Q: What does r2SCAN meta-GGA give for the (01-12) surface of Mg4PdPt2Ag intermetallic (R-3m, #166) (terminated by 2 Mg over 2 Pt)?
A: The work function is 3.33 eV.

Q: What does r2SCAN meta-GGA give for the (11-1) surface of SrLa3Cr4O12 (Cm) (ending in La2O4 over 2 Cr)?
A: The work function is 2.52 eV.

Task: estimate the r2SCAN meta-GGA result for the (100) surface of B2 TmTl (terminated by Tl over Tm).
Answer: work function 4.04 eV

Q: What does r2SCAN meta-GGA give for the (10-11) surface of barium manganese tungsten oxide (Ba3Mn2WO9) (P-3m1, #164) (terminated by BaO over MnO2)?
A: The work function is 3.00 eV.

Q: What does r2SCAN meta-GGA give for the (10-14) surface of barium gallium oxide (Ba6Ga5O) (R-3c, #167) (terminated by half a layer of Ba over Ba)?
A: The work function is 2.27 eV.

Task: estimate the r2SCAN meta-GGA result for the (-212) surface of palladium boride (Pd13B2) (P-1, #2) (terminated by Pd13B2 over Pd13B2).
Answer: work function 5.05 eV

Q: What does r2SCAN meta-GGA give for the (101) surface of tantalum cobalt aluminum antimonide (Ta2Co2AlSb) (I-42d, #122) (terminated by TaSb over Co and TaAl)?
A: The work function is 4.25 eV.

Q: What does r2SCAN meta-GGA give for the (0001) surface of ReBe2 intermetallic (P6_3/mmc, #194) (terminated by Re over Be)?
A: The work function is 4.65 eV.

Q: What does r2SCAN meta-GGA give for the (103) surface of YPd5Al2 (I4/mmm) (ending in Al over Pd)?
A: The work function is 3.81 eV.

Task: estimate the r2SCAN meta-GGA result for the (111) surface of MgCu2 intermetallic (Fd-3m, #227) (terminated by half a layer of Mg over 3 Cu).
Answer: work function 3.74 eV

Task: estimate the r2SCAN meta-GGA result for the (001) surface of platinum silicide (Pt3Si) (C2/m, #12) (terminated by 2 Pt over Pt).
Answer: work function 5.14 eV

Q: What does r2SCAN meta-GGA give for the (101) surface of CaCoNiSi2 (I-4m2) (ending in half a plane of Ca over Co)?
A: The work function is 2.83 eV.

Task: estimate the r2SCAN meta-GGA result for the (001) surface of lanthanum nickel gallium antimonide (La2Ni4GaSb3) (P-4m2, #115) (terminated by La over Sb).
Answer: work function 2.12 eV

Task: estimate the r2SCAN meta-GGA result for the (111) surface of CaBe13 intermetallic (Fm-3c, #226) (terminated by half a layer of Ca over 3 Be).
Answer: work function 3.77 eV

Q: What does r2SCAN meta-GGA give for the (101) surface of BaMg12 intermetallic (I4/mmm, #139) (terminated by BaMg4 over Mg)?
A: The work function is 3.20 eV.

Q: What does r2SCAN meta-GGA give for the (111) surface of cubic Laves phase CaNi2 (terminated by Ni over Ca)?
A: The work function is 3.15 eV.

Q: What does r2SCAN meta-GGA give for the (100) surface of Nb6MoMn intermetallic (I4/mmm, #139) (terminated by Nb6MoMn over Nb6MoMn)?
A: The work function is 4.45 eV.

Task: estimate the r2SCAN meta-GGA result for the (312) surface of vanadium cobalt antimonide (V4Co5Sb5) (I-4, #82) (terminated by V4Co3Sb4 over CoSb).
Answer: work function 4.37 eV

Task: estimate the r2SCAN meta-GGA result for the (100) surface of strontium iridium boride (SrIr4B4) (P4_2/n, #86) (terminated by half a layer of Sr over Ir).
Answer: work function 3.10 eV

Task: estimate the r2SCAN meta-GGA result for the (101) surface of neodymium gold germanide (NdAu2Ge2) (I4/mmm, #139) (terminated by half a layer of Nd over Au).
Answer: work function 3.30 eV

Task: estimate the r2SCAN meta-GGA result for the (110) surface of L12 ZrIr3 (terminated by half a layer of Ir over ZrIr).
Answer: work function 4.39 eV

Q: What does r2SCAN meta-GGA give for the (001) surface of Ta11Ru intermetallic (Immm, #71) (terminated by Ta3Ru over 3 Ta)?
A: The work function is 4.54 eV.

Q: What does r2SCAN meta-GGA give for the (100) surface of V3Al intermetallic (Pm-3n, #223) (terminated by V2Al over V)?
A: The work function is 4.39 eV.

Q: What does r2SCAN+rVV10 give for the (011) surface of strontium sulfide (SrS3) (Aea2, #41) (terminated by Sr over 2 S)?
A: The work function is 4.30 eV.